{"formula": "rhombohedral SnPb4Se5", "sg": "R-3m", "case": "Sb incorporated on the Pb sublattice (Sb_Pb) (site 1 of 2), 25% Sb doping", "xc": "DFT-PBEsol", "calculated E_gap (HOMO-LUMO) [eV]": 0.000}
{"formula": "trigonal W3Hf3C5N", "sg": "P31m", "xc": "DFT-PBE", "density of states within about 0.4 eV of the Fermi energy [states/eV per atom]": 0.485}
{"formula": "zinc-blende Si0.5Ge0.5", "sg": "F-43m", "case": "(1 1 0) face, 7.9 Å thick hydrogen-passivated film", "xc": "DFT-r2SCAN", "calculated lowest direct bandgap [eV]": 1.484}
{"formula": "orthorhombic ordered Sr3.5Ca0.5InBi", "sg": "Fmm2", "xc": "SCAN", "remark": "doubtful: it includes the strain energy of another functional's geometry", "enthalpy of mixing ΔH_mix from the P4mm end members Ca4InBi and Sr4InBi [meV atom⁻¹]": -12.01}
{"formula": "rhombohedral Ti4CN3", "sg": "R-3m", "xc": "DFT-PBE", "unit-cell parameter a [Å]": 3.017, "c-axis lattice parameter [Å]": 29.60, "volumetric mass density [g/cm3]": 5.241, "average nearest-neighbour interatomic distance [Å]": 2.127, "shortest interatomic distance d_min [Å]": 2.123}
{"formula": "trigonal TlCsI2", "sg": "P-3m1", "case": "(10-10) face, 13.5 Å thick film", "xc": "DFT-PBEsol", "valence band maximum below the vacuum level [eV]": 5.6}
{"formula": "hexagonal Cu2ScN2Cl", "sg": "P-6m2", "xc": "DFT-r2SCAN", "remark": "doubtful: the average over energy may be far from the value at the Fermi level itself, and can even change the other way", "density of states within about 0.4 eV of the Fermi energy [states/eV per atom]": 0.773}
{"formula": "tetragonal ordered Cd0.25Hg0.75Se", "sg": "P-42m", "case": "neutral Cd vacancy (V_Cd), (001) biaxial strain ε = -0.5%, 32-atom cell, relative to the pure elements", "xc": "AM05", "remark": "doubtful: it includes the strain energy of another functional's geometry", "formation energy E_f [eV]": 2.6}
{"formula": "cubic TeS3", "sg": "Im-3m", "xc": "rSCAN", "density of states within about 0.4 eV of the Fermi energy [states/eV per atom]": 0.595}
{"formula": "orthorhombic palladium disulfide", "case": "(0 1 0) face, 11.2 Å thick film", "xc": "DFT-PBEsol", "average nearest-neighbour interatomic distance [Å]": 2.151, "vertical distance between the film's topmost and bottommost nuclei [Å]": 9.910, "shortest interatomic distance d_min [Å]": 2.067}
{"formula": "orthorhombic WGeSi", "sg": "Cmcm", "case": "(0 0 1) face, 9.2 Å thick film", "xc": "DFT-PBEsol", "surface energy [J/m^2]": 2.2}
{"formula": "tetragonal ordered InP0.6As0.4", "sg": "I-4m2", "case": "(1 0 0) face, 6.4 Å thick film", "xc": "TPSS", "conduction band minimum below the vacuum level [eV]": 4.4}
{"formula": "CoNi4Al5", "sg": "Cmmm", "xc": "MACE-MPA-0 (machine-learned potential)", "GH [GPa]": 76.37, "Young's modulus (Voigt–Reuss–Hill average) [GPa]": 199.9, "ν_VRH": 0.309, "longitudinal acoustic velocity (polycrystalline average) [km/s]": 6.801, "S-wave velocity of the polycrystalline material [km/s]": 3.578, "Debye temperature (elastic) [K]": 521.3}
{"formula": "trigonal Na3ClI2", "sg": "P-3m1", "case": "(11-20) face, 8.8 Å thick film", "xc": "DFT-HSE06", "calculated lowest direct bandgap [eV]": 4.396}
{"formula": "rhombohedral ordered Hg0.5Zn0.5Se0.5Te0.5", "sg": "R3m", "xc": "DFT-PBE", "mean atomic volume [Å^3/atom]": 30}
{"formula": "monoclinic Al2B2PN3", "sg": "Pm", "xc": "DFT-PBEsol", "enthalpy of mixing ΔH_mix from the Pmc21 end members AlBN2 and AlBP2 [meV atom⁻¹]": 367.5}
{"formula": "tetragonal perovskite lead titanate", "case": "neutral Li interstitial (Li_i), 30-atom supercell, elemental reference states", "xc": "DFT-PBEsol", "formation energy E_f [eV]": -0.1}
{"formula": "Al3InN4", "sg": "P-43m", "case": "neutral Al vacancy, 32-atom cell", "xc": "DFT-PBE", "average outward relaxation of the first-neighbor shell around the defect [Å]": 0.333, "maximum change in position of a host atom [Å]": 0.343}
{"formula": "Fe3Pt", "case": "(111) film, about 11 Å thick, with Ru for the outermost Fe", "xc": "DFT-PBEsol", "vacuum work function [eV]": 5.3}
{"formula": "trigonal ordered GaAs0.5Sb0.5", "sg": "P3m1", "case": "(11-20) face, 10.6 Å thick film", "xc": "SCAN", "conduction band minimum below the vacuum level [eV]": 4.0}
{"formula": "rhombohedral ordered Cd0.75Hg0.25Se0.25Te0.75", "sg": "R3m", "case": "(11-20) face, 6.8 Å thick film", "xc": "DFT-PBE", "calculated lowest direct bandgap [eV]": 1.534}
{"formula": "K2PdCl4", "sg": "P4/mmm", "case": "Sb substituting for Pd, 1 in 4", "xc": "DFT (LDA)", "substitutional energy [eV]": 0.2}
{"formula": "Y2Sc2Si3", "sg": "P-6m2", "case": "(11-20) surface, 4.7 Å film", "xc": "DFT-PBE", "remark": "doubtful: it includes the strain energy of another functional's geometry", "surface energy [J/m^2]": 1.1}
{"formula": "orthorhombic CoTiSi", "sg": "Pnma", "case": "(0 1 0) face, 7.3 Å thick film", "xc": "DFT-PBEsol", "surface energy [J/m^2]": 2.9}
{"formula": "In2TeSe", "sg": "R3m", "xc": "optB86b-vdW", "remark": "doubtful: the gap is so narrow that the bands may be crossed or inverted", "calculated lowest direct bandgap [eV]": 0.062}
{"formula": "orthorhombic Ti3ZrS5O3", "sg": "Amm2", "xc": "DFT-PBE", "volumetric mass density [g/cm3]": 3.413, "average nearest-neighbour interatomic distance [Å]": 2.081, "unit-cell parameter a [Å]": 6.590, "lattice constant b [Å]": 8.350, "c-axis lattice parameter [Å]": 7.837, "average nearest-neighbor distance around O (CN = 3) [Å]": 2.072}
{"formula": "orthorhombic ordered Mg0.5Cd0.25Zn0.25O", "sg": "Amm2", "case": "In incorporated on the Cd sublattice (In_Cd), 1 in every 4 substituted", "xc": "DFT-r2SCAN", "unit-cell parameter a [Å]": 3.337, "lattice constant b [Å]": 7.890, "c-axis lattice parameter [Å]": 8.197, "avg. dopant–NN distance (4 neighbors) [Å]": 2.077, "atomic volume change ΔΩ/Ω0 [%]": 0.390}
{"formula": "V2Ta Laves phase", "sg": "Fd-3m", "case": "neutral vanadium vacancy (Vac_V), 24-atom host supercell", "xc": "r2SCAN+SOC", "remark": "doubtful", "density of states within about 0.4 eV of the Fermi energy [states/eV per atom]": 0.974}
{"formula": "LaYO3", "sg": "P3m1", "case": "(11-20) surface, 7.6 Å film", "xc": "DFT-PBEsol", "surface energy [J/m^2]": 1.2}
{"formula": "hexagonal close-packed lutetium", "case": "(0001) face, 10.9 Å thick film", "xc": "DFT-r2SCAN", "density of states within about 0.2 eV of the Fermi energy [states/eV per atom]": 2.280}
{"formula": "tetragonal ruthenium dioxide", "sg": "P42/mnm", "case": "(0 0 1) face, 15.5 Å thick film", "xc": "DFT-r2SCAN", "surface energy [J/m^2]": 2.0}
{"formula": "ZrMoS4", "sg": "P-6m2", "case": "Cl substituting for S (next to 3 Zr), 1 in 16", "xc": "PET-MAD-S 1.6 (machine-learned potential)", "remark": "doubtful: it includes the strain energy of another functional's geometry", "substitutional energy [eV]": -1.2}